DSH+SOC gives BaSrSn2N4 (I-4) (+0.5% uniaxial strain along [110]) a theoretical band gap of 2.7 eV.

TPSSh predicts that tetragonal Cs₅CuO₂Te (P4/mmm, no. 123) (at 0.5 GPa) has a theoretical band gap of 1.8 eV.

HSE predicts that orthorhombic Cs₂Pd₂PtSe₄ (cesium palladium platinum selenide) (Fmmm, no. 69) has a theoretical band gap of 1.9 eV.

vdW-DF3-opt1 gives trigonal Ti₂PtS₄Se₂ (P3m1, no. 156) (on the lattice of Hf2PtS4Se2) (remark: doubtful: the gap is so narrow that the bands may be crossed or inverted) a theoretical band gap of 0.1 eV.